formula & symmetry & case & theory & remark & result \\
\hline
TaSi2 & - & (0001) film, about 9 Å thick & PBEsol & - & density of states within about 0.2 eV of the Fermi level 0.767 states/eV per atom \\
B33 ZrNi & Cmcm & - & r2SCAN & - & density of states within about 0.2 eV of the Fermi level 0.575 states/eV per atom; mean Fermi velocity 3.511 10⁵ m/s \\
rhombohedral Sn₂Li₅ & R3̄m, no. 166 & (0001)-oriented surface, 19.8 Å film & LDA & - & density of states within about 0.2 eV of the Fermi level 0.367 states/eV per atom \\
orthorhombic TaTiSi₄ & F222, no. 22 & (110)-oriented surface, 4.2 Å film & PBE & - & density of states within about 0.2 eV of the Fermi level 0.703 states/eV per atom \\
tetragonal NiRu & P4/mmm, no. 123 & - & PBE & - & density of states within about 0.2 eV of the Fermi level 1.423 states/eV per atom \\
rutile VO₂ & - & (100)-oriented surface, 6.9 Å film & PBE & - & density of states within about 0.2 eV of the Fermi level 0.414 states/eV per atom; spin polarisation near the Fermi level 95.86 %; largest spin moment on one atom 1.099 μB \\
B33 TiNi & Cmcm, no. 63 & - & r2SCAN & - & density of states within about 0.2 eV of the Fermi level 0.540 states/eV per atom; mean Fermi velocity 2.470 10⁵ m/s \\
tetragonal CuCoAl₂ & P4/mmm, no. 123 & (110)-oriented surface, 8.0 Å film & r2SCAN & - & density of states within about 0.2 eV of the Fermi level 0.532 states/eV per atom \\
rhombohedral Cd₂AuAgSb₂ & R3m, no. 160 & (112̄0)-oriented surface, 7.1 Å film & PBE & - & density of states within about 0.2 eV of the Fermi level 0.421 states/eV per atom \\
SnGe & Fmmm & - & LDA & - & density of states within about 0.2 eV of the Fermi level 0.365 states/eV per atom; mean Fermi velocity 9.396 10⁵ m/s \\
RuTiSi & - & (001)-oriented slab, about 7 Å thick (on the ordered crystal's own axes) & PBEsol & - & density of states within about 0.2 eV of the Fermi level 0.996 states/eV per atom \\
tetragonal NbSiAs & P4/nmm, no. 129 & (100)-oriented surface, 10.4 Å film & PBE & - & density of states within about 0.2 eV of the Fermi level 0.410 states/eV per atom \\
TaNbC2 & P-6m2 & (11-20) surface, 3.7 Å film & PBEsol & - & density of states within about 0.2 eV of the Fermi level 0.307 states/eV per atom \\
rock-salt ZrN & Fm3̄m, no. 225 & (001)-oriented surface, 11.5 Å film & optB88-vdW & - & density of states within about 0.2 eV of the Fermi level 0.363 states/eV per atom \\
C54-TiSi₂ & - & - & LDA & - & density of states within about 0.2 eV of the Fermi level 0.356 states/eV per atom \\
trigonal TiS₂ & P3̄m1, no. 164 & - & LDA & doubtful & density of states within about 0.2 eV of the Fermi level 0.210 states/eV per atom \\
MnFeCo2 & Imm2 & (010) surface, 6.0 Å film & PBEsol & doubtful & density of states within about 0.2 eV of the Fermi level 1.046 states/eV per atom \\
tetragonal BiNa & P4/mmm, no. 123 & (101)-oriented surface, 11.3 Å film & PBE & doubtful & density of states within about 0.2 eV of the Fermi level 0.483 states/eV per atom \\
tetragonal Ta₂TiN₃ & I4/mmm, no. 139 & - & vdW-DF-cx & - & density of states within about 0.2 eV of the Fermi level 0.419 states/eV per atom \\
trigonal BiGaZnNi & P3m1, no. 156 & (112̄0)-oriented surface, 4.1 Å film & LDA & - & density of states within about 0.2 eV of the Fermi level 0.662 states/eV per atom \\
orthorhombic NbTi₂CN₂ & Imm2, no. 44 & (010)-oriented surface, 4.3 Å film & r2SCAN & doubtful & density of states within about 0.2 eV of the Fermi level 0.436 states/eV per atom \\
tetragonal HgMgS₂ & P4/mmm, no. 123 & (110)-oriented surface, 8.1 Å film & LDA & doubtful & density of states within about 0.2 eV of the Fermi level 0.125 states/eV per atom \\
monoclinic Au₅Li₂ & C2/m, no. 12 & - & PBEsol & - & density of states within about 0.2 eV of the Fermi level 0.279 states/eV per atom \\
ZrCoH3 & Cmcm & (100) surface, 3.5 Å film & PBE & - & density of states within about 0.2 eV of the Fermi level 0.316 states/eV per atom; spin polarisation near the Fermi level -2.64 %; largest spin moment on one atom 1.214 μB \\
NbAlMo & P3m1 & (11-20) surface, 6.8 Å film & revPBE & - & density of states within about 0.2 eV of the Fermi level 0.797 states/eV per atom \\
orthorhombic WNb & Cmmm, no. 65 & (100)-oriented surface, 11.2 Å film & PBEsol & - & density of states within about 0.2 eV of the Fermi level 1.177 states/eV per atom \\
hexagonal NbSe₂ & P6₃/mmc, no. 194 & two-dimensional (2D) nanosheet, 2 layers & optB88-vdW & - & density of states within about 0.2 eV of the Fermi level 0.944 states/eV per atom \\
trigonal InAg & P3m1, no. 156 & (112̄0)-oriented surface, 9.4 Å film & LDA & doubtful & density of states within about 0.2 eV of the Fermi level 0.319 states/eV per atom \\
L12 Ni3Fe & Pm-3m & (111) surface, 6.0 Å film & PBEsol & - & density of states within about 0.2 eV of the Fermi level 0.998 states/eV per atom; largest spin moment on one atom 2.911 μB \\
monoclinic Ni₂PI & Cm, no. 8 & (010)-oriented surface, 5.6 Å film & LDA & - & density of states within about 0.2 eV of the Fermi level 0.690 states/eV per atom \\
orthorhombic NiCo₂Ir & Pmmm, no. 47 & (110)-oriented surface, 8.4 Å film & PW91 & not the ground state & density of states within about 0.2 eV of the Fermi level 1.525 states/eV per atom; spin polarisation near the Fermi level -46.01 %; largest spin moment on one atom 1.809 μB \\
tetragonal Fe₂BaS₄ & I4/m, no. 87 & - & RPBE & - & density of states within about 0.2 eV of the Fermi level 0.624 states/eV per atom \\